{"formula": "KPrO₂", "sg": "R3̄m, rhombohedral", "xc": "r2SCAN", "electrons per atom (filled shells, K 3p)": 6.0, "band centre from the valence band top (filled shells, K 3p) [eV]": -12.19, "electrons per atom (filled shells, Pr 5d)": 1.3, "band centre from the valence band top (filled shells, Pr 5d) [eV]": -1.38, "electrons per atom (filled shells, O 2p)": 5.0, "band centre from the valence band top (filled shells, O 2p) [eV]": -0.85}
{"formula": "BaIn2ZrF8", "sg": "P2/m", "xc": "r2SCAN", "electrons per atom (filled shells, Ba 5p)": 5.9, "band centre from the valence band top (filled shells, Ba 5p) [eV]": -11.60, "electrons per atom (filled shells, In 5s)": 1.8, "band centre from the valence band top (filled shells, In 5s) [eV]": -1.60, "electrons per atom (filled shells, In 5p)": 0.4, "band centre from the valence band top (filled shells, In 5p) [eV]": -4.20}
{"formula": "C15H12O4", "sg": "P21", "xc": "r2SCAN+rVV10", "electrons per atom (filled shells, C 2p)": 2.7, "band centre from the valence band top (filled shells, C 2p) [eV]": -4.68, "electrons per atom (filled shells, H 1s)": 0.7, "band centre from the valence band top (filled shells, H 1s) [eV]": -5.31, "electrons per atom (filled shells, O 2p)": 4.6, "band centre from the valence band top (filled shells, O 2p) [eV]": -3.61}
{"formula": "LiVOsGe", "sg": "F4̄3m, cubic", "xc": "r2SCAN", "electrons per atom (filled shells, Ge 4p)": 3.3, "band centre from the valence band top (filled shells, Ge 4p) [eV]": -3.92}